- intermetallic MnAu5 in P-62m, no. 189, at a pressure of 9 GPa: LDA (VWN) magnetic moment 0.69 μB/atom